Simulation summary

crystal & symmetry & theory & ΔHf [eV per atom] \\
\hline
TiHf2O6 & P-31m & TM & -3.28 \\